V_O defect in the vicinity of the interface between HfO₂ and the Ga-terminated (001) surface of GaAs, 2.3 Å into the amorphous HfO2 from interface 2, the lower cation-terminated (001) face of GaAs against HfO2, at a site bonded to 3 Hf; HISS (remark: one site in one model; one charge is only metastable; the defect moves or rebonds away from this site; not converged with the cell's size; a charge may be bound only by the small cell; a lower structure may be missing; the same calculation in HSE06 missed its lab check); thermodynamic charge transition level ε(+2/+1) referenced to the GaAs valence band maximum: 2.78 eV